Simulation summary

According to DFT-PBEsol, hexagonal Rb<sub>2</sub>Ag<sub>2</sub>SeTe (space group P-6m2, #187) ((10-10)-plane biaxial strain: -3%, cell clamped out of plane) (remark: doubtful: the gap is so narrow that the bands may be crossed or inverted) has a theoretical lowest direct band-gap energy E<sub>dir</sub> of 0.024 eV.